When Ti6Pt7Al16 (space group Fm-3m) is calculated with DFT (r2SCAN), the E_form is -0.9 eV per atom. When trigonal HfZr₃Zn₈ (space group P3m1) is calculated with r2SCAN+D3(BJ), the N(E) within ~0.4 eV of EF is 0.904 states/eV per atom. When the neutral point defect V_O in tetragonal Ba₂FeBiO₆ (space group I4/mmm) (30-atom supercell, referenced to the pure elements) is calculated with DFT (r2SCAN) (remark: not the ground state), the defect formation enthalpy ΔHf is 1.1 eV. We ran HISS on the (11-20) surface of NaTl2CrCl6 (space group P-3m1) (10.3 Å film) and found that its magnetic moment per atom is 0.3 μ_B/atom.